DFT results

We ran DFT-PBEsol on GaCuHf4 (1 0 1) (P4/mcc, tetragonal) (thickness t = 6.1 Å) and found that its surface energy is 2.0 J m⁻².